Formula	Space group	Case	Theory	Remark	Result
AlN	P63mc	In on Al's site at the I1 stacking fault on (0001), charge 0	HSE06 on r²SCAN geometries	not checked against measurements	segregation energy at the site closest to the fault plane (negative = bound) -0.085 eV; segregation energy at the lowest-energy site near the fault (negative = bound) -0.103 eV
ZnO	P63mc	interstitial H at the prismatic stacking fault on (11-20), with a shift of 1/2[1-101], charge +1	DFT-r2SCAN	not checked against measurements	segregation energy at the lowest-energy site in the fault (negative = bound) -0.672 eV